First-principles data

Within r2SCAN on r2SCAN+rVV10 geometries, a surface Ru atom (bonded to H and 9 Ru, and to 2 B of the adsorbate; 1.1 Å below the adsorbate-free surface's top heavy atom) beside reacted B2H6 (split into B2H5 (on Ru) and H (on Ru)) on (0001) face of ruthenium with 25% of its hcp hollows filled by oxygen in a 2×2 superstructure (θ = 0.99 nm⁻²) (remark: other products may be lower) is found to have a net Bader charge of the ruthenium atom in the ground state of -0.02 e and a Bader charge of Ru with the core hole (hole charge included) of -0.35 e.